Calculated properties

At the r²SCAN level, BaN6 (space group I422) shows an E_f of -0.22 eV atom⁻¹. In the lab, BaN6 (P21/m) shows a formation enthalpy of -22.3 kJ/mol (298.15 K).
At the PBEsol level, SrPtAs (space group P213) shows an E_f of -0.98 eV atom⁻¹.
At the r²SCAN level, B2GeMo5 (space group I4/mcm) shows an E_f of -0.31 eV atom⁻¹.
At the r²SCAN level, skutterudite Ge12LaPt4 shows an E_f of -0.42 eV atom⁻¹.